Formula; Space group; Case; Theory; Remark; Result
Hf2In2C; R-3m; -; r2SCAN meta-GGA; -; average volume per atom 19.4 Å3/atom
BaAl2Fe2O7; P63/m; at 4.5 GPa; MACE-MPA-0 (machine-learned potential); -; "elastic tensor component C44 60.29 GPa; Poisson's ratio (Voigt–Reuss–Hill average) 0.301; isotropic aggregate V_P 6.774 km/s; transverse elastic wave velocity in the polycrystal 3.611 km/s; elastic-constant Debye temperature T_D 514.4 K"
Co2Ga2Se5; P-3m1; P = 4.5 GPa; HSE06 hybrid DFT; -; net magnetization 0.22 Bohr magnetons per atom
BAlPSb; P-4m2; -; PET-OMAD-S (machine-learned potential); -; bulk modulus 88 GPa
Sc4SnBiTe2; P2/m; -; DFT-LDA; -; electronic DOS in a window of about ±0.2 eV centered on the Fermi energy 0.372 states/eV per atom
Cs2TeAt6; I4/m; on the lattice of Rb2TeAt6; DFT (PBEsol); -; electron effective mass 0.33 mₑ
Ru4NiRh3Co6; Pm; -; DFT (PBEsol); -; calculated VBM–CBM gap 0.00 eV
Ti4CoCu8Al3; P4/mmm; biaxially strained by +1.6% in the (001) plane; DFT (PBEsol); doubtful; elastic strain energy 1.729 meV per atom